First-principles data

When the ligand transfer F* + Si(CH3)4 → CH3* + SiF(CH3)3, which hands CH3 to a top Y atom (originally bonded to 8 F) on (010) YF3 (1.66 nm² cell) is calculated with r2SCAN+rVV10, the C-Y separation at the saddle point (bond formed in the reaction) is 2.52 Å, the Si-F separation at the saddle point (bond formed in the reaction) is 1.78 Å, the Si-C separation at the saddle point (bond broken in the reaction) is 2.51 Å, the F-Y separation at the saddle point (bond broken in the reaction) is 2.44 Å and the lower bound on the imaginary-mode wavenumber of the transition state is 172 1/cm.
We ran r2SCAN on HSE06 geometries on the Ca_Al–C_O center in alpha-Al2O3 (charge -1, spin 1, about C1 symmetry, nucleus: Ca with 5 O at 2.07 to 2.34 Å and 1 C at 2.34 Å, part of the defect, 2.34 Å from the atom with the most spin) (remark: the isotropic part lacks core polarization) and found that its isotropic ⁴³Ca hyperfine coupling a is -16.2 MHz and its anisotropic ⁴³Ca hyperfine constant b (A∥ = a + 2b) is -3.15 MHz.